Calculated properties

1. Ba1 Cd1 Zn1 (space group C2/m): PET-OMat-S (machine-learned potential) heat of formation -0.26 eV per atom
2. Rh3 Ru1 Sn8 (space group P422): r2SCAN heat of formation -0.30 eV per atom
3. Au1 O2 Sc1 (space group P6_3/mmc): HSE06 heat of formation -2.33 eV per atom
4. LaAgZn2Al (space group Imm2): HSE06 (remark: doubtful: it includes the strain energy of another functional's geometry) heat of formation -0.35 eV per atom
5. Ag1 Al1 Mg2 (space group P6_3/mmc): optB88-vdW (remark: doubtful: it includes the strain energy of another functional's geometry) heat of formation -0.12 eV per atom
6. Al3 La1 Pt4 (space group R-3m): PET-OMat-S (machine-learned potential) heat of formation -1.09 eV per atom
7. C3 Hf3 Ti2 W1 (space group P3m1): HSE06 heat of formation -0.59 eV per atom
8. Hg1 Mg5 S2 Se2 Te2 (space group P1): HSE06 heat of formation -1.13 eV per atom
9. C2 Ga1 Si1 Ti4 (space group P-6m2): mBEEF (remark: doubtful: it includes the strain energy of another functional's geometry) heat of formation -0.83 eV per atom
10. TaMo4 (space group R-3m): HSE06 heat of formation -0.11 eV per atom
11. Ca6 O1 Si2 (space group Fm-3m): r2SCAN heat of formation -1.00 eV per atom
12. B2 Mo1 Re1 (space group Amm2): RPA@r2SCAN heat of formation -0.28 eV per atom
13. B1 Ga2 In2 N5 (space group R3m): PET-OMat-S (machine-learned potential) heat of formation -0.07 eV per atom
14. Y2VPt3 (space group R-3m): PBEsol heat of formation -0.91 eV per atom
15. Al2 As1 In1 P1 Sb1 (space group C2): TPSS (remark: doubtful: it includes the strain energy of another functional's geometry) heat of formation -0.29 eV per atom
16. Ge1 Nb1 Ni1 (space group P4/nmm): optB86b-vdW heat of formation -0.46 eV per atom